Simulation summary

Task: estimate the PET-MAD-S 1.6 (machine-learned potential) result for Rb2CuAgZn2S4 [C2/m].
Answer: cell volume per atom 24 Å^3/atom